First-principles data

A Sc-on-Ca substitution (Sc_{Ca}) in Sn4Pd3IrCa2 (space group P-4m2) (1 in 8) was studied in r²SCAN, where its lattice constant a equals 4.361 Å, its lattice constant c equals 11.38 Å, its mean distance from the doped site to its 16 nearest neighbours equals 3.436 Å and its change in volume per atom equals -0.998 %.
Within r²SCAN, Ga substituting for W in NiWO4 (space group P2/c) (1 in 4) (remark: not the ground state) is found to have a lattice constant a of 4.472 Å, a lattice constant b of 5.544 Å, a lattice constant c of 4.890 Å, a mean distance from the doped site to its 6 nearest neighbours of 2.032 Å and a change in volume per atom of -4.704 %.
Within r²SCAN, Co substituting for Zn in Cu2ZnSnS4 (space group I-4) (1 in 4) is found to have a lattice constant a of 5.404 Å, a lattice constant c of 10.80 Å, a mean distance from the doped site to its 4 nearest neighbours of 2.286 Å and a change in volume per atom of -0.578 %.
Within r²SCAN, a Se-on-I substitution (Se_{I}) in Mo3S3I (space group R-3) (1 in 4) is found to have a lattice constant a of 9.646 Å, a lattice constant c of 10.53 Å, a mean distance from the doped site to its 3 nearest neighbours of 2.555 Å and a change in volume per atom of -1.977 %.
Within r²SCAN, an Al-on-Cd substitution (Al_{Cd}) (site 3 of 3) in HgCdTe2 (space group P3m1) (1 in 9) is found to have a lattice constant a of 4.662 Å, a lattice constant c of 22.57 Å, a mean distance from the doped site to its 4 nearest neighbours of 2.674 Å and a change in volume per atom of -0.014 %.
Within r²SCAN, Al3Pd4Ti (space group R-3m) is found to have a lattice constant a of 4.361 Å and a lattice constant c of 21.27 Å.
SrGeOSe2 (space group P2_12_12_1) was studied in HSE06, where its lattice constant a equals 4.770 Å, its lattice constant b equals 8.379 Å and its lattice constant c equals 12.73 Å.
Within r²SCAN, a Se-on-P substitution (Se_{P}) (site 4 of 10) in BaSi7P10 (space group P1) (10% Se) is found to have a lattice constant a of 6.200 Å, a lattice constant b of 8.205 Å, a lattice constant c of 8.181 Å, a mean distance from the doped site to its 3 nearest neighbours of 2.399 Å and a change in volume per atom of 0.215 %.
A Ni-on-S substitution (Ni_{S}) (site 3 of 3) in TiS3 (space group P2_1/m) (1 in 24) was studied in r2SCAN+rVV10, where its lattice constant a equals 4.978 Å, its lattice constant b equals 3.391 Å, its lattice constant c equals 8.820 Å, its mean distance from the doped site to its 4 nearest neighbours equals 2.588 Å and its change in volume per atom equals -0.668 %.
Within PBEsol, a (10-10)-cut slab of Al3Co2RhHf3 (about 12 Å thick (on the ordered crystal's own axes)) is found to have a lattice constant a of 3.376 Å, a lattice constant b of 6.918 Å, a mean distance to the nearest neighbour of 2.513 Å and a height between the outermost atoms of 10.45 Å.
Within HSE06, CaK3HP2O8 (space group C2/m) is found to have a lattice constant a of 9.919 Å, a lattice constant b of 5.754 Å and a lattice constant c of 7.449 Å.
Within PBEsol, a Fe-on-Mo substitution (Fe_{Mo}) in Ni5Mo (space group F-43m) (1 in 4) is found to have a lattice constant a of 6.448 Å, a mean distance from the doped site to its 16 nearest neighbours of 2.714 Å and a change in volume per atom of -0.249 %.